DFT results

| Compound | System | Theory | Remark | Kinetic energy of the reflected Ar [eV] | Share of its energy that the reflected Ar keeps [%] | Exit angle of the reflected Ar (from the normal) [degrees] | Scattering angle of the reflected Ar (from its incident direction) [degrees] | Kinetic energy of the H2O ejected from the front [eV] | Exit angle of the H2O ejected from the front (from the normal) [degrees] |
|---|---|---|---|---|---|---|---|---|---|
| β-Si<sub>3</sub>N<sub>4</sub>(0001) surface with 6.0 OH/nm² and 6.0 NH/nm² | one impact of a neutral 50 eV Ar atom, θ = 0°, aim point 0.1 Å from the topmost Si atom, impact parameters 0.96 Å to O at 1.2 Å above the top and 1.84 Å to H at 1.1 Å above the top, T = 0 K | r2SCAN molecular dynamics | not checked against measurements; one trajectory, not a mean | 3.64 | 7.3 | 11 | 169 | 1.74 | 25 |